Computed values

At the r2SCAN level, trigonal Li14P2O3N6 in P-3 shows an energy separation ΔE to the next valence band of 0.00 eV.